We ran optB88-vdW//rev-vdW-DF2 on cleavage of bromine from surface-bound AlH3Br, with AlH3 and Br both staying adsorbed, on Al3Ta(110) terminated by aluminum (remark: this method puts whole depositions too far uphill) and found that its reaction energy relative to isolated adsorbed species, without coadsorbate interactions is -0.11 eV.
When H loss from HCN* to give CN* and H* on Si-terminated C49-TiSi2(021) (a axis shortest, b axis longest) is calculated with r2SCAN+rVV10//rev-vdW-DF2 (remark: not checked against measurements), the reaction energy relative to isolated adsorbed species, without coadsorbate interactions is 0.28 eV.
When surface decomposition of Al(CH3)3Cl* to Al(CH3)3* + Cl* on the Al termination of θ-CuAl2(001) is calculated with rev-vdW-DF2 (remark: this method puts whole depositions too far uphill), the reaction energy relative to isolated adsorbed species, without coadsorbate interactions is -0.15 eV.
When the etch step *RuCl3 + *Cl → RuCl4(g) (the Ru is an adatom, and takes Cl from the terrace) on Ru(0001) with 1.0 Cl/nm² on the terrace (lateral cell area of 1.01 nm²) is calculated with RPBE//r2SCAN+rVV10 (remark: not checked against measurements; the initial surface has a lower form), the reaction energy to the adsorbed product in its lowest form found is 0.02 eV.
We ran optB88-vdW//rev-vdW-DF2 on the reaction AlH(N(CH3)3)* → AlH* + N(CH3)3* on Ir(111) (remark: this method puts whole depositions too far uphill; a bond is so stretched that an adsorbate may be little more than its pieces) and found that its reaction energy relative to isolated adsorbed species, without coadsorbate interactions is 0.41 eV.
We ran optB88-vdW//r2SCAN+rVV10 on the reaction Hf(NO3)4 → HfN4O12* (with its ring open) at a full inhibitor layer of bis(dimethylamino)dimethylsilane (bound by SiMe2(NMe2)2 → SiC4H12N* + C2H6N*; 1.3 per nm²) on bare W(110) (1.48 nm² cell) (remark: not checked against measurements; a product has no bond to the surface, and might desorb; other bonds change too) and found that its final-state energy with products adsorbed, relative to reactants at infinite separation is -9.98 eV.
We ran r2SCAN+rVV10//rev-vdW-DF2 on the decomposition of CH2OH* into HCHO* and H* over the Mo/Si-terminated (110) facet of MoSi2 in its tetragonal phase (remark: not checked against measurements) and found that its reaction energy relative to isolated adsorbed species, without coadsorbate interactions is -0.96 eV.
We ran r2SCAN+rVV10 on the reaction MoO2Cl* → MoO2* + Cl* (further dissociation; following MoO2Cl2 → MoO2Cl* + Cl*; the grafted Mo is bonded to two O of the surface) on (101)-oriented anatase TiO2 with a clean surface (1.16 nm² slab cell) (remark: not checked against measurements) and found that its reaction energy is 0.00 eV and its reaction energy to the product at the most stable site found is -0.21 eV.